DFT results

Crystal	Symmetry	Theory	Result
Tm$_2$Mn$_2$O$_7$	Fd$\bar{3}$m, #227	r2SCAN+U	⟨V$_{Bader}$⟩(Tm) 11.7 Å³; ⟨V$_{Bader}$⟩(Mn) 6.8 Å³; ⟨V$_{Bader}$⟩(O) 11.6 Å³
Tl$_3$Sc$_2$VSe$_6$	C2/m, #12	r2SCAN+rVV10	V quadrupolar coupling magnitude 8.06 MHz; highest-frequency V NQR line 1.73 MHz
C$_{14}$H$_{12}$CdO$_8$S	P2/c, #13	r2SCAN+rVV10	2p-projected electron count per O site in the occupied bands 4.9; occupied O 2p band center relative to the valence band maximum -3.00 eV; 3p-projected electron count per S site in the occupied bands 1.8; occupied S 3p band center relative to the valence band maximum -6.54 eV
Ca3Ag4Si2	C2/m	r2SCAN meta-GGA	ω$_p$ 3.31 eV; RMS Fermi velocity 4.24 ×10⁵ m/s; product of electrical resistivity ρ and carrier mean free path λ 20.9 ×10⁻¹⁶ Ω m²; ω$_p$,min 2.20 eV; ħω_p (max) 3.81 eV; ρλ product along the best axis 16.7 ×10⁻¹⁶ Ω m²